We ran PBEsol+DMFT on ZrNbCAs (P-3m1) (ordering with P-3m1 symmetry, 10% of pairs unlike) and found that its largest lasting moment of a d shell in the paramagnet is 0.000 μB, its largest instantaneous moment of a d shell is 1.687 μB and its mass enhancement of the quasiparticles is 1.028.
When Fe2CoPd3Ni2 (R3m) is calculated with EAM (force field), the volume is 13 Å³/atom.
When Sr2Pd4Si3 (I-4m2) is calculated with DFT-r2SCAN, the calculated band gap is 0.0 eV.
We ran DFT-PBEsol on LiTaRhTl (F-43m) and found that its energy of formation is -0.2 eV/atom.
We ran SCAN+rVV10 on MgHg2Te3 (P-3m1) and found that its volume is 27 Å³/atom.
We ran DFT-r2SCAN on HgIn4P4Te (R3m) and found that its density is 5.525 g/cm³, its mean distance to the nearest neighbour is 2.573 Å, its lattice constant a is 4.234 Å, its lattice constant c is 52.93 Å and its mean distance from the P site to its 4 nearest neighbours is 2.567 Å.
When Cd7Se6Te (C2/m) is calculated with mTASK, the density of states within about 0.4 eV of the Fermi level is 0.069 states/eV per atom.
When ordered Ga0.4Al0.6As0.2Sb0.8 (Cm) (+2% strain along [010], no Poisson relaxation) is calculated with sX-LDA, the calculated band gap is 0.7 eV.